DFT results

PET-OMAD-S (machine-learned potential) gives ordered Ga0.5Al0.5N (space group #156) (ordered P3m1 structure with 17% unlike-atom pairs) an E_f of -1.05 eV per atom. DFT-PBEsol predicts that TaNbC (space group #156) (ordered P3m1 structure with 17% unlike-atom pairs) has an E_f of -0.61 eV per atom. DFT (LDA) gives TaVMo2P4 (space group Pmm2) (remark: doubtful: it includes the strain energy of another functional's geometry) an E_f of -0.87 eV per atom. PBE+D3(BJ) predicts that TaVMo2Se8 (space group #187) has an E_f of -0.70 eV per atom. Experiment gives GaTe (C2/m) a formation enthalpy of -78 kJ/mol (298 K, calorimetry). DFT (LDA) gives GaTe (space group #160) an E_f of -0.33 eV per atom. DFT-PBE gives CoCuAl2 (space group P4/mmm) (remark: doubtful: it includes the strain energy of another functional's geometry) an E_f of -0.38 eV per atom. DFT-r2SCAN predicts that a two-dimensional (2D) nanosheet of PbTaVS6 (remark: doubtful: it includes the strain energy of another functional's geometry) has an E_f of -0.76 eV per atom. DFT (LDA) gives YGa2AlP4 (space group #6) an E_f of -0.50 eV per atom.